DFT results

RuPt in P4/mmm, #123
functional: DFT-LDA
near-Fermi-level density of states (DOS, window half-width ≈ 0.2 eV): 1.316 states/eV per atom
mean carrier speed at the Fermi energy: 5.125 10⁵ m/s

TiNbAl in Imm2, #44
functional: DFT-LDA
computed VBM–CBM gap: 0.00 eV

FrKCl2 in R-3m, #166
functional: PET-MAD-S 1.6+D3(BJ) (machine-learned potential)
formation energy from the elements: -2.22 eV per atom

Zr4NiPd in P4/mmm, #123
functional: SevenNet-l3i5 (machine-learned potential)
bulk modulus K: 127 GPa

MoSTe in Cm, -3% uniaxial strain along [010]
functional: rVV10
computed VBM–CBM gap: 0.73 eV

SrNaN in Cmcm, #63
functional: EV93
computed VBM–CBM gap: 0.00 eV

Ta2Co2Ir3Rh in Fmmm, #69
functional: MACE-MPA-0 (machine-learned potential)
formation energy from the elements: -0.50 eV per atom

ZrCu2Ga2 in I4/mmm, #139
functional: DFT-LDA
formation energy from the elements: -0.37 eV per atom

Y2IrSi in Amm2, #38
functional: HISS
bulk modulus K: 101 GPa

V5Mo2 in I4/mmm, #139, lattice fixed to that of Ta5Mo2
functional: GGA-PBEsol
near-Fermi-level density of states (DOS, window half-width ≈ 0.2 eV): 1.657 states/eV per atom

Zn2Al in I4/mmm
functional: HSE
computed VBM–CBM gap: 0.00 eV

La4S2TeSeH4 in C2/m, -0.75% biaxial strain in the (010) plane
functional: r²SCAN
static ε_r: 15.0